{"compound": "CsPoF6", "space_group": "R-3m", "method": "r2SCAN", "energy of formation [eV/atom]": -2.35}